Computed values

Within r²SCAN, Zr4Mn3Fe3Ni2 (C2/m, No. 12) is found to have a net magnetization of 1.06 μ_B/atom.